At the PET-MAD-S 1.6+D3(BJ) (machine-learned potential) level, CaSiAs2 [I-42d] (remark: doubtful: the cell is unstable against strain in DFT) shows a c11 of 132.5 GPa, a c12 of 51.48 GPa, a c13 of 35.13 GPa, a c33 of 46.88 GPa and a c44 of 21.62 GPa.
According to BEEF-vdW, hexagonal Zr-Ir-Cu-Zn compound Zr3IrCu2Zn3 [P-62m] has a cell volume per atom of 17 Å^3/atom.
According to GGA-PBEsol, orthorhombic AsBi2Nb2Ta [Imm2] has a K_0 of 137 GPa.
At the GGA-PBEsol level, orthorhombic magnesium lead sulfide MgPb2S3 [Immm] shows a Debye characteristic temperature from elastic data of 254.4 K.
At the optB86b-vdW+U level, monoclinic Cu2PbSe2SiTe2 [C2] shows a m_e* of 0.23 m_0.
At the PET-OMAD-S+D3(BJ) (machine-learned potential) level, Sr4Br7Cl [Pm] shows a cell volume per atom of 31 Å^3/atom.
According to HSE, rhombohedral CdPb6STe6 [R3m] (-1.5% biaxial strain in the (0001) plane) has a lowest ω_opt(Γ) (< 0 if imaginary) of 20.16 cm^-1.
According to rev-vdW-DF2, hexagonal lutecium [P63/mmc] (+3% biaxial strain in the (11-20) plane) has an average DOS within approximately ±0.2 eV of the Fermi level of 1.788 states/eV per atom, a ⟨v_F⟩ of 2.780 10⁵ m/s, a strain energy of 12.81 meV/atom and an average in-plane normal stress (+ tensile, − compressive) of 2.985 GPa.
According to r2SCAN+rVV10, trigonal HfS2Se4Zr2 [P3m1] has a lowest ω_opt(Γ) (< 0 if imaginary) of 19.59 cm^-1.
At the TASK level, hexagonal Ge5Si [P63mc] shows a calculated bandgap energy of 0.7 eV.
At the HSEsol level, hexagonal calcium platinum arsenide CaPtAs [P-6m2] shows a calculated bandgap energy of 0.0 eV. In experiments on CaPtAs (I41md), the band gap is 0 eV (a metal, no gap).
At the WC level, Ca2LaTaO6 [R-3] (at 10 GPa) shows a cell volume per atom of 13 Å^3/atom.